Q: What does PBE+D3(BJ) give for the wurtzite GaAs(10-10) surface (No. 186) (d_slab = 13.9 Å)?
A: The EA is 4.0 eV.
When GaAs (F-43m) is measured, the electron affinity is 4.07 eV (300 K).

Q: What does r²SCAN give for the (010) surface of CsGeBr2Cl (Cm) (4.0 Å film)?
A: The EA is 2.2 eV.

Q: What does HSE06@PBE give for the AlGaInP3(11-20) surface (No. 156) (d_slab = 8.0 Å)?
A: The EA is 3.8 eV.

Task: estimate the HSE06@PBE result for the thenardite-type Ag2SO4(010) surface (d_slab = 11.3 Å).
Answer: EA 4.5 eV